DFT results

Calculations on FeAuO4 (I4_1md) with r2SCAN+U yield a mean Bader charge (Fe) of 1.98 e, a mean Bader charge (Au) of 1.75 e and a mean Bader charge (O) of -0.93 e.

With r²SCAN, we obtain for ordered Zr0.5Ti1.5Fe (P4/mmm) a mean Bader charge (Zr) of -0.08 e, a mean Bader charge (Ti) of 0.96 e and a mean Bader charge (Fe) of -1.40 e.

Calculations on C5H12CdCl3N (Cc) with r2SCAN+rVV10 yield a mean Bader charge (N) of -1.11 e, a mean Bader charge (H) of 0.14 e, a mean Bader charge (Cd) of 1.20 e, a mean Bader charge (C) of 0.06 e and a mean Bader charge (Cl) of -0.67 e.

Calculations on Ba2Co4Si5 (Cmcm) with r²SCAN yield a mean Bader charge (Ba) of 1.14 e, a mean Bader charge (Co) of -0.56 e and a mean Bader charge (Si) of -0.01 e.

Calculations on Cs2RbHgH5 (I4/mcm) with r²SCAN yield a mean Bader charge (Cs) of 0.77 e, a mean Bader charge (Rb) of 0.84 e, a mean Bader charge (Hg) of 0.06 e and a mean Bader charge (H) of -0.49 e.

With r2SCAN+U+rVV10, we obtain for CsBaCo2Br8 (P-1) a mean Bader charge (Cs) of 0.87 e, a mean Bader charge (Ba) of 1.60 e, a mean Bader charge (Co) of 1.09 e and a mean Bader charge (Br) of -0.58 e.

Calculations on Cs2BaIn2Br6 (C2/m) with r2SCAN+rVV10 yield a mean Bader charge (Cs) of 0.85 e, a mean Bader charge (Ba) of 1.56 e, a mean Bader charge (In) of 0.64 e and a mean Bader charge (Br) of -0.76 e.

With r2SCAN+rVV10, we obtain for Ba2MgIn2P4 (C2/m) a mean Bader charge (Ba) of 1.36 e, a mean Bader charge (Mg) of 1.63 e, a mean Bader charge (In) of 0.82 e and a mean Bader charge (P) of -1.50 e.

With r²SCAN, we obtain for La3Rh7Sn2 (R-3m) a mean Bader charge (La) of 1.44 e, a mean Bader charge (Rh) of -0.73 e and a mean Bader charge (Sn) of 0.38 e.

Calculations on Ac2CoFeO6 (P4/mmm) with r2SCAN+U yield a mean Bader charge (Co) of 1.53 e, a mean Bader charge (Fe) of 1.90 e, a mean Bader charge (Ac) of 2.28 e and a mean Bader charge (O) of -1.33 e.

With r²SCAN, we obtain for Li3GaRh2O6 (C2/m) a mean Bader charge (Li) of 0.91 e, a mean Bader charge (Ga) of 1.93 e, a mean Bader charge (Rh) of 1.28 e and a mean Bader charge (O) of -1.20 e.

With r²SCAN, we obtain for Mo3FePtN (P2_13) a mean Bader charge (Mo) of 0.86 e, a mean Bader charge (Fe) of 0.32 e, a mean Bader charge (Pt) of -1.37 e and a mean Bader charge (N) of -1.53 e.

With r²SCAN, we obtain for Ce2Ni3Si5 (Ibam) a mean Bader charge (Ce) of 1.46 e, a mean Bader charge (Ni) of -0.68 e and a mean Bader charge (Si) of -0.18 e.

Calculations on AgPS3 (C2/m) with r²SCAN yield a mean Bader charge (Ag) of 0.49 e, a mean Bader charge (P) of 1.55 e and a mean Bader charge (S) of -0.68 e.

Calculations on MnTa2Te6 (C2/m) with r2SCAN+rVV10 yield a mean Bader charge (Mn) of 0.83 e, a mean Bader charge (Ta) of 1.19 e and a mean Bader charge (Te) of -0.54 e.

Calculations on Na3CoGa3O8 (R-3m) with r2SCAN+U yield a mean Bader charge (Na) of 0.87 e, a mean Bader charge (Co) of 1.65 e, a mean Bader charge (Ga) of 1.96 e and a mean Bader charge (O) of -1.27 e.

With r2SCAN+U, we obtain for Cs3SrPu2Cl9 (P-3m1) a mean Bader charge (Cs) of 0.90 e, a mean Bader charge (Sr) of 1.61 e, a mean Bader charge (Pu) of 1.57 e and a mean Bader charge (Cl) of -0.83 e.

Calculations on RbBa2TeO6 (P2_1/c) with r²SCAN yield a mean Bader charge (Rb) of 0.85 e, a mean Bader charge (Ba) of 1.62 e, a mean Bader charge (Te) of 3.42 e and a mean Bader charge (O) of -1.25 e.

Calculations on NaTlCaCl4 (Imma) with r2SCAN+rVV10 yield a mean Bader charge (Na) of 0.89 e, a mean Bader charge (Tl) of 0.75 e, a mean Bader charge (Ca) of 1.60 e and a mean Bader charge (Cl) of -0.81 e.

Calculations on Ca2AgZn (P2_1/m) with r²SCAN yield a mean Bader charge (Ca) of 1.33 e, a mean Bader charge (Ag) of -1.52 e and a mean Bader charge (Zn) of -1.13 e.

With r²SCAN, we obtain for MnCu8Ga2 (C2/m) a mean Bader charge (Mn) of 0.70 e, a mean Bader charge (Cu) of -0.14 e and a mean Bader charge (Ga) of 0.19 e.

Calculations on LaMgPd2Si2 (P-3m1) with r²SCAN yield a mean Bader charge (La) of 1.57 e, a mean Bader charge (Mg) of 1.62 e, a mean Bader charge (Pd) of -1.21 e and a mean Bader charge (Si) of -0.38 e.

With r²SCAN, we obtain for Mg3PdZn (C2/m) a mean Bader charge (Mg) of 1.47 e, a mean Bader charge (Pd) of -2.73 e and a mean Bader charge (Zn) of -1.67 e.

Calculations on Ba5GaI5 (C2/m) with r2SCAN+rVV10 yield a mean Bader charge (Ba) of 1.28 e, a mean Bader charge (Ga) of -2.21 e and a mean Bader charge (I) of -0.84 e.

Calculations on TlZnSnCl5 (C2/c) with r2SCAN+rVV10 yield a mean Bader charge (Tl) of 0.79 e, a mean Bader charge (Zn) of 1.18 e, a mean Bader charge (Sn) of 1.37 e and a mean Bader charge (Cl) of -0.67 e.

With r²SCAN, we obtain for SrGe2 (R-3m) a mean Bader charge (Sr) of 1.34 e and a mean Bader charge (Ge) of -0.67 e.

Calculations on Y4MgIr (F-43m) with r²SCAN yield a mean Bader charge (Y) of 1.04 e and a mean Bader charge (Ir) of -3.01 e.

Calculations on LaNi5Ge2 (Immm) with r²SCAN yield a mean Bader charge (La) of 1.49 e, a mean Bader charge (Ni) of -0.22 e and a mean Bader charge (Ge) of -0.20 e.

Calculations on Sr2MnSn2O8 (C2/m) with r2SCAN+U yield a mean Bader charge (Sr) of 1.65 e, a mean Bader charge (Mn) of 2.02 e, a mean Bader charge (Sn) of 2.50 e and a mean Bader charge (O) of -1.29 e.

With r²SCAN, we obtain for TaMo2Cr (P4mm) a mean Bader charge (Ta) of 0.48 e, a mean Bader charge (Mo) of -0.22 e and a mean Bader charge (Cr) of -0.04 e.

Calculations on SrNi2Ir (Pmmn) with r²SCAN yield a mean Bader charge (Sr) of 1.40 e, a mean Bader charge (Ni) of -0.21 e and a mean Bader charge (Ir) of -0.97 e.

With r2SCAN+rVV10, we obtain for IrWTe4 (Cm) a mean Bader charge (Ir) of -0.45 e, a mean Bader charge (W) of 0.88 e and a mean Bader charge (Te) of -0.11 e.